compound; symmetry; theory; ε1 at 633 nm; ε2 at 633 nm
Sn2CuMgAs4; I-4, no. 82; r²SCAN+rVV10; 8.6; 8.8